First-principles data

When ordered MgS0.25Se0.5Te0.25 [C2, No. 5] is calculated with SCAN (remark: doubtful: it includes the strain energy of another functional's geometry), the configurational energy (P-4m2 ordering taken as zero) is -1.131 meV atom⁻¹.

When Rb2CaMgSb2 [P21/m] is calculated with hybrid DFT (HSE06), the configurational energy (P-4m2 ordering taken as zero) is 6.102 meV atom⁻¹.